Calculated properties

We ran r2SCAN meta-GGA on a (100) slab of K₂TiF₅ in #71 (4.0 Å thin film) and found that its largest spin moment on one atom is 0.730 μB.
When Mn2Cl2BrI in Cm is calculated with Hartree-Fock, the largest spin moment on one atom is 4.792 μB.
We ran EV93 on a (11-20) slab of TlCrOsO₆ in #149 (5.1 Å thin film) and found that its largest spin moment on one atom is 1.053 μB.
We ran r2SCAN+rVV10 on NiMoF6 in R-3 and found that its largest spin moment on one atom is 1.727 μB.
We ran r2SCAN meta-GGA on MgCrP₂O₇ in #5 and found that its largest spin moment on one atom is 3.382 μB.
We ran DFT-LDA on MgCu₂P₂O₈ in #1 (remark: doubtful: the run may have ended in a false, metastable or unconverged electronic or spin state) and found that its largest spin moment on one atom is 0.000 μB.
We ran r2SCAN meta-GGA on K₂AuCoO₄ in #38 and found that its largest spin moment on one atom is 1.628 μB.
We ran HSE03 on samarium oxide bromide (SmOBr) in #129 and found that its largest spin moment on one atom is 4.884 μB.